| Formula | Space group | Case | Theory | Closest ruthenium–oxygen distance, charge state +1 [angstrom] | off-center displacement of Ru (charge state +1) [angstrom] | Closest ruthenium–oxygen distance, charge state 0 [angstrom] | off-center displacement of Ru (charge state 0) [angstrom] | Closest ruthenium–oxygen distance, charge state -1 [angstrom] | off-center displacement of Ru (charge state -1) [angstrom] |
|---|---|---|---|---|---|---|---|---|---|
| Aurivillius-phase SrBi$_{2}$Ta$_{2}$O$_{9}$ | Cmc2$_{1}$ | $\mathrm{Ru_{Bi}}$ | r²SCAN | 1.90 | 0.47 | 1.98 | 0.41 | 2.00 | 0.47 |